DFT results

dried amorphous SiO2, with strained, exposed Si and 1.4 free OH per nm², C atom (bonded to 3 H and O; C-O 1.48 Å) of intact adsorbed SiPh(OMe)3, coverage 0.69 per nm² | r²SCAN ΔSCF on r²SCAN+rVV10 geometries (remark: not checked against measurements; one small patch, and a learned potential made the glass; the surface is metastable, as it has a lower form; at best metastable, as a reacted form is lower) | core-level C 1s binding-energy shift (relative to C bonded to 3 H and O in gaseous SiPh(OMe)3, 1.42 Å from its heavy neighbour) 0.81 eV | initial-state part of the C 1s shift (relative to C bonded to 3 H and O in gaseous SiPh(OMe)3, 1.42 Å from its heavy neighbour) 1.67 eV | final-state (screening) part of the C 1s shift (relative to C bonded to 3 H and O in gaseous SiPh(OMe)3, 1.42 Å from its heavy neighbour) -0.86 eV
bare Cu(111), C atom (bonded to 3 H and Al) of intact adsorbed AlMeCl2, coverage 1.14 per nm² | r²SCAN ΔSCF on r²SCAN+rVV10 geometries (remark: not checked against measurements) | core-level C 1s binding-energy shift (relative to C bonded to 3 H and Al in gaseous AlMeCl2, after adding the adsorbate-free surface's work function) -2.51 eV | initial-state part of the C 1s shift (relative to C bonded to 3 H and Al in gaseous AlMeCl2, after adding the adsorbate-free surface's work function) -0.40 eV | final-state (screening) part of the C 1s shift (relative to C bonded to 3 H and Al in gaseous AlMeCl2, after adding the adsorbate-free surface's work function) -2.11 eV
bare GaN(10-10), C atom (bonded to H and 2 C; one of 4 alike) of intact adsorbed MgCp2, coverage 1.01 per nm² | r²SCAN ΔSCF on r²SCAN+rVV10 geometries (remark: not checked against measurements; partly dissociated, with a bond stretched by over 18%) | chemical shift of the C 1s binding energy against C with H, 2 C and Mg neighbours in magnesocene vapour -0.51 eV | initial-state C 1s core-level binding-energy shift (reference: C bonded to H, 2 C and Mg in gaseous MgCp2) 1.08 eV | CLS_FS of C 1s with respect to C bonded to H, 2 C and Mg in gaseous MgCp2 -1.59 eV
bare Ta(110), C atom (bonded to 2 H, O and C) of intact adsorbed EtOH, coverage 0.81 per nm² | PBEsol ΔSCF on r²SCAN+rVV10 geometries (remark: not checked against measurements; at best metastable, as a reacted form is lower) | core-level C 1s binding-energy shift (relative to C bonded to 2 H, O and C in gaseous EtOH, after adding the adsorbate-free surface's work function) -0.99 eV
clean AlN(101̄0), C atom (in C4H10Al; bonded to 2 H, C and Al, and to Al of the surface) of reacted AlEt3 (split into C4H10Al (on Al and N) and C2H5 (on Al)), coverage 1.08 × 10¹⁴ cm⁻² | PBEsol ΔSCF on r²SCAN+rVV10 geometries (remark: not checked against measurements; other products may be lower) | C 1s binding energy shift relative to C bonded to 2 H, C and Al in gas-phase triethylaluminum -0.19 eV
hydroxylated monoclinic HfO2(-111), with 2.3 terminal OH and 2.3 bridging OH per nm², C atom (in C8H20HfN2; bonded to 2 H, N and C; one of 4 alike) of the adsorbed product of the step O-H* + O-Hf(NEt2)3* → (O)2Hf(NEt2)2* + HNEt2 (earlier: Hf(NEt2)4 binds at O-H and loses NEt2 as HNEt2), coverage 0.76 per nm² | r²SCAN ΔSCF on r²SCAN+rVV10 geometries (remark: not checked against measurements; the product may have lower forms) | core-level C 1s binding-energy shift (relative to C bonded to 2 H, N and C in gaseous Hf(NEt2)4, a mean over 8 such atoms) -0.56 eV | initial-state part of the C 1s shift (relative to C bonded to 2 H, N and C in gaseous Hf(NEt2)4, a mean over 8 such atoms) 0.33 eV | final-state (screening) part of the C 1s shift (relative to C bonded to 2 H, N and C in gaseous Hf(NEt2)4, a mean over 8 such atoms) -0.89 eV
distorted, bare (100) slab of cubic TaN, C atom (bonded to 3 H and Al, and to Ta of the surface) of intact adsorbed AlMe2Cl, coverage 0.65 × 10¹⁴ cm⁻² | PBEsol ΔSCF on r²SCAN+rVV10 geometries (remark: not checked against measurements; the thin slab distorts; the surface is metastable, as it has a lower form; the slab is probably too thin, so it may be 0.4 eV off) | ΔBE(C 1s) vs. C bonded to 3 H and Al in AlMe2Cl(g) (adsorbate-free surface work function added) -1.92 eV
SiO₂ on the basal planes of 4H-SiC, C atom (bonded to 1 H at 1.10 Å and 3 Si at 1.86 to 1.87 Å; bonded to the added H; 1.0 Å into the 4H-SiC from the interface at the Si face (0001) of 4H-SiC) at a Si vacancy with added 3 H (charge 0; spin moment 1 μB; 3.1 Å into the 4H-SiC from the interface at the Si face (0001) of 4H-SiC) in a stack | HSE06 ΔSCF (remark: atoms' shifts narrowly missed their lab check; one small model of the interface; the mean of any spin-split line) | shift in the carbon 1s core-electron binding energy from its mean inside the pristine 4H-SiC 0.39 eV